{"formula": "BaCu2S2", "sg": "P-3m1", "xc": "r2SCAN", "calculated direct gap E_g^dir [eV]": 1.23, "measured": "BaCu2S2 (α, Pnma): band gap 2.3 eV"}
{"formula": "LiCa3TaN4", "sg": "P-1", "xc": "PBE", "mean atomic volume [Å^3/atom]": 15.5}
{"formula": "Ba2FeRuO6", "sg": "I4/mmm", "xc": "r2SCAN+U", "mean atomic volume [Å^3/atom]": 13.0}
{"formula": "Fe3Co4Al", "sg": "R-3m", "xc": "r2SCAN", "mean atomic volume [Å^3/atom]": 11.4}
{"formula": "ZrFe2Si2", "sg": "I4/mmm", "case": "spin polarisation off", "xc": "r2SCAN", "mean atomic volume [Å^3/atom]": 13.6}
{"formula": "NbVMo2B4", "sg": "Amm2", "xc": "r2SCAN", "magnetic moment [μB/atom]": 0.00}
{"formula": "CaFeC2", "sg": "Amm2", "xc": "r2SCAN", "ΔE_f [eV per atom]": -0.06}
{"formula": "AgMnCl3", "sg": "C2/m", "xc": "r2SCAN+U+rVV10", "crystallographic density D_x [g cm⁻³]": 3.99, "energy relative to competing phases [meV atom⁻¹]": 37}
{"formula": "Ba4Nb2O9", "sg": "P-3m1", "xc": "HSE06", "calculated direct gap E_g^dir [eV]": 4.60, "crystallographic density D_x [g cm⁻³]": 5.77, "energy relative to competing phases [meV atom⁻¹]": 37}
{"formula": "Gd2ZnIn", "sg": "Fm-3m", "xc": "PBE", "mean atomic volume [Å^3/atom]": 25.8}
{"formula": "LiAl3Sb2Te2", "sg": "F-43m", "xc": "r2SCAN", "magnetic moment [μB/atom]": 0.00}
{"formula": "LiFe2F6", "sg": "P2", "xc": "HSE06", "Heyd–Scuseria–Ernzerhof (HSE06) energy gap E_g [eV]": 1.34}
{"formula": "Cs2NiFeO4", "sg": "I-4", "xc": "r2SCAN+U", "magnetic moment [μB/atom]": 1.00}
{"formula": "α-sodium hydroxide", "sg": "Cmcm", "xc": "r2SCAN+rVV10", "crystallographic density D_x [g cm⁻³]": 2.17, "energy relative to competing phases [meV atom⁻¹]": 12, "E_coh per atom [eV per atom]": 3.56, "measured": "density 2.03 g/cm³, cohesive energy 999.75 kJ/mol (298 K)"}
{"formula": "KCr2F6", "sg": "Fm-3m", "xc": "r2SCAN", "crystallographic density D_x [g cm⁻³]": 3.41, "E_coh per atom [eV per atom]": 4.46, "N(E_F) [per eV per atom]": 0.248}
{"formula": "Tl2ScInSe4", "sg": "I-42m", "xc": "r2SCAN+rVV10", "magnetic moment [μB/atom]": 0.00}
{"formula": "rubidium lead fluoride", "sg": "Pna2_1", "xc": "r2SCAN", "mean atomic volume [Å^3/atom]": 20.5}
{"formula": "Cu7O8", "sg": "P-1", "xc": "r2SCAN+rVV10", "calculated band gap [eV]": 0.00}
{"formula": "TiVSb", "sg": "P4/nmm", "xc": "r2SCAN", "calculated band gap [eV]": 0.00}
{"formula": "Cu2Ti3O7", "sg": "P-1", "xc": "HSE06", "magnetic moment [μB/atom]": 0.00}
{"formula": "Nb2Br7F3", "sg": "C2", "xc": "vdW-DF-cx", "ΔE_f [eV per atom]": -1.53}
{"formula": "LiNi2Si", "sg": "Fm-3m", "xc": "PBEsol+DMFT at 600 K with a fixed double counting", "percentage of magnetic-ion-derived states at the poorer edge of the DMFT gap E_g, reported as 0 if E_g is zero or set by a wide band [%]": 0.0}
{"formula": "Rb3Bi2F9", "sg": "P-3m1", "xc": "r2SCAN", "magnetic moment [μB/atom]": 0.00}
{"formula": "Li2SrAuSb", "sg": "I4mm", "xc": "r2SCAN", "ΔE_f [eV per atom]": -0.75}